Calculated properties

We ran DFT-r2SCAN on YLaRbKTe2S2 (P2/m) (remark: doubtful) and found that its me* is 0.49 m_e.
We ran MS2 on RhScLiP (F-43m) and found that its me* is 0.39 m_e.
We ran DFT (LDA) on NaKRbSb (P6_3mc) and found that its me* is 0.12 m_e.
We ran DFT-PBEsol on Cs2ZnO2 (Ibam) and found that its me* is 0.31 m_e.
We ran r²SCAN+D3(BJ) on V2HfCaO8 (I-4m2) and found that its me* is 0.99 m_e.
When Mg3BaSe4 (Pm-3m) is calculated with BLYP, the me* is 0.11 m_e.
We ran SCAN on ordered AgAlSe1.5S0.5 (C2) and found that its me* is 0.18 m_e.
We ran DFT-r2SCAN on IrCdRbI3BrCl2 (P1) and found that its me* is 1.62 m_e.
We ran DFT-r2SCAN on ordered Ga0.2Al0.8As (I-4m2) (remark: doubtful) and found that its me* is 0.33 m_e.
When ScAgSe2 (I-42d) is calculated with DFT-r2SCAN, the me* is 1.05 m_e.
When CuAgZnSiSTe3 (P1) is calculated with HISS (remark: doubtful), the me* is 0.27 m_e.
We ran DFT-HSE06 on Na2RhO2F (P-3m1) and found that its me* is 1.17 m_e.
When RbCsS (P6_3/mmc) is calculated with DFT-r2SCAN, the me* is 0.32 m_e.
When ZrAlNaO4 (I-4) is calculated with DFT-r2SCAN, the me* is 0.61 m_e.
When Cd2ScIn3O8 (R-3m) is calculated with DFT-r2SCAN, the me* is 0.25 m_e.
When In2YNaBr6 (R3) is calculated with DFT-r2SCAN, the me* is 1.14 m_e.
We ran TASK on Ba2Y2Ag2S4TeSe (Amm2) and found that its me* is 0.80 m_e.
When PdCs2F3Cl (Amm2) is calculated with DFT-HSE06 (remark: doubtful), the me* is 2.28 m_e.
We ran DFT-PBEsol on HfAg2Rb2S4 (C222) and found that its me* is 0.35 m_e.
When AlGa2BAs4 (P-42m) is calculated with SCAN+rVV10, the me* is 0.22 m_e.
When ordered AlAs0.8Sb0.2 (R3m) is calculated with DFT-PBEsol, the me* is 0.32 m_e.
When AcLi2BS4 (I-42m) is calculated with r²SCAN+D3(BJ)-ATM, the me* is 0.44 m_e.
We ran DFT-r2SCAN on MgSiPAs (I2_12_12_1) and found that its me* is 0.34 m_e.
When RhMgAgH6 (F-43m) is calculated with mBEEF, the me* is 0.62 m_e.
We ran DFT-PBEsol on Pb3S2Se (P-3m1) (remark: doubtful) and found that its me* is 0.12 m_e.
We ran SCAN+rVV10 on CaRb2Cl2Br2 (I4/mmm) and found that its me* is 0.40 m_e.
When Al2BeSiAs4 (I-42m) is calculated with rMGGAC, the me* is 0.34 m_e.
When chalcopyrite ZnSiN2 is calculated with GLLB-SC, the me* is 0.33 m_e.
When BiPbCsCl6 (P312) is calculated with DFT-r2SCAN, the me* is 0.86 m_e.
We ran r²SCAN+rVV10 on KLaPbF6 (P3) (remark: doubtful) and found that its me* is 1.63 m_e.
We ran DFT-r2SCAN on Li2CdSnTeSe3 (Cm) and found that its me* is 0.19 m_e.
When Ga2CuAsSeS (C222_1) is calculated with LDA+U, the me* is 0.06 m_e.